Calculated properties

When an In atom (bonded to 6 O at 2.11 to 2.37 Å) in amorphous InGaZnO4 of low density (5.24 g/cm³) (defect-free, quenched sample 1) is calculated with r2SCAN with semicore states (remark: such values missed their lab check, which had only other elements; a learned potential made the glass), the quadrupole coupling C_Q of ¹¹⁵In is -162 MHz.